First-principles data

- Ca$_{5}$Pd$_{4}$Au in P4/mmm: PET-OMAD-S (machine-learned potential) formation energy -0.64 eV/atom
- Ag$_{4}$Cu in R-3m: MACE-MPA-0 (machine-learned potential) formation energy 0.06 eV/atom
- ZnAs$_{2}$ in P4$_{3}$2$_{1}$2: GGA-PBEsol formation energy -0.10 eV/atom; vs experiment: ZnAs2 (P21/c): formation enthalpy = -7.6 kcal/mol, or -0.11 eV/atom (298 K)
- CaFeCoC$_{2}$ in I-4m2: optPBE-vdW (remark: doubtful: it includes the strain energy of another functional's geometry) formation energy -0.18 eV/atom
- Ca$_{2}$LaYGa$_{4}$Ge$_{4}$ in C2/m: r²SCAN formation energy -0.67 eV/atom
- Au$_{8}$Sn in I4/mmm: HSE formation energy -0.01 eV/atom
- Hg$_{6}$Te$_{5}$Se in Pm: PET-OMat-S+D3(BJ) (machine-learned potential) formation energy -0.09 eV/atom
- NaB$_{6}$C in Amm2: AM05 (remark: doubtful: it includes the strain energy of another functional's geometry) formation energy -0.07 eV/atom
- HfMoN2 in P-6m2: GGA-PBEsol formation energy -1.02 eV/atom
- Mo$_{2}$CuAl$_{3}$ in P6$_{3}$/mmc: GGA-PBEsol formation energy -0.19 eV/atom
- Cd$_{3}$ZnTe$_{4}$ in Cm: LDA (remark: doubtful: it includes the strain energy of another functional's geometry) formation energy -0.35 eV/atom
- Hf$_{5}$ZrC$_{2}$P$_{2}$ in Amm2: GGA-PBEsol formation energy -1.11 eV/atom